Calculated properties

| crystal | symmetry | system | functional | remark | ionization potential (IP) [eV] | experimental value |
|---|---|---|---|---|---|---|
| geikielite (MgTiO3) | R-3 | (0001) surface, 18.5 Å film | r2SCAN+rVV10 | - | 6.0 | - |
| ordered Ga0.4Al0.6As(11-20) | Cm | 4.0 Å thick film | HSE | - | 5.9 | - |
| In6Te3SeS2 | - | sheet | r²SCAN | doubtful | 5.9 | - |
| ZnI2 | P4_2/nmc | ultrathin sheet, layer number N = 1 | rVV10 | - | 6.0 | - |
| ordered Ge0.8Si0.2(100) | C2/m | H-terminated 17.2 Å slab | GGA-PBEsol | - | 4.4 | - |
| ZnSe | P4/nmm | sheet, 2 layers | HSE06@PBE | - | 6.4 | ZnSe (F-43m): ionisation energy 6.82 eV (vacuum-cleaved surface) |
| monoclinic HfO2(001) | - | 7.8 Å thick film | GGA-PBEsol | - | 7.2 | - |
| 1T-SnSSe | - | ultrathin sheet, 2 ML | r2SCAN+D3(BJ) | doubtful | 6.2 | - |